Computed values

At the r²SCAN level, Sc2NiCu6 (space group C2/m, #12) shows a lattice constant a of 11.73 angstrom, a cell parameter along the b axis of 3.635 angstrom, a unit-cell parameter c of 6.022 angstrom, a density of 7.306 g/cm3, a mean nearest-neighbour distance of 2.548 angstrom and a lattice parameter β (conventional cell) of 110.2 deg. According to r²SCAN, Sc2AsO (space group R-3m, #166) has a lattice constant a of 3.511 angstrom and a unit-cell parameter c of 17.33 angstrom. According to r²SCAN, KNaTa2O6 (space group Amm2) has a lattice constant a of 7.925 angstrom, a cell parameter along the b axis of 5.614 angstrom and a unit-cell parameter c of 5.620 angstrom. According to r²SCAN, SnSi5C4Ge2 (space group Pmm2) has a lattice constant a of 3.396 angstrom, a cell parameter along the b axis of 3.418 angstrom and a unit-cell parameter c of 14.78 angstrom. According to r²SCAN, titanium-site molybdenum in Ti2Zn5Sn (space group Pbam, #55) (substituted fraction x = 1/8) has a lattice constant a of 5.618 angstrom, a cell parameter along the b axis of 11.20 angstrom, a unit-cell parameter c of 3.931 angstrom, an average of the 12 shortest interatomic distances from the doping site of 2.792 angstrom and a relative change in volume per atom of -0.621 %. At the r²SCAN+D3(BJ) level, selenium-site silicon in cinnabar-type mercury selenide (space group P3_221, #154) (substituted fraction x = 1/12) shows a lattice constant a of 4.286 angstrom, a unit-cell parameter c of 9.675 angstrom, an average of the 2 shortest interatomic distances from the doping site of 2.462 angstrom and a relative change in volume per atom of -2.253 %. At the r²SCAN level, ruthenium-site palladium in Ru2Al3 (space group I4/mmm, #139) (substituted fraction x = 1/18) shows a lattice constant a of 3.075 angstrom, a unit-cell parameter c of 14.34 angstrom, an average of the 14 shortest interatomic distances from the doping site of 2.805 angstrom and a relative change in volume per atom of 0.283 %. According to GGA-PBEsol, C substituting for O (next to 1 Nb) in KNbO3 (space group P4mm) (1 in 18) (remark: doubtful: the cells may differ in a second way, such as a distortion that only some of them made, so their differences needn't come from the stated change) has a lattice constant a of 4.031 angstrom, a unit-cell parameter c of 4.022 angstrom, a mean dopant–nearest-neighbour distance of 2.139 angstrom and a relative change in volume per atom of 1.999 %.